Computed values

Q: What does HSEsol give for triclinic K24AgBi7Cl48 (P-1, no. 2)?
A: The calculated VBM–CBM gap is 1.18 eV.

Task: estimate the HSE06 result for orthorhombic CsCuS (Cmcm, no. 63).
Answer: calculated VBM–CBM gap 2.71 eV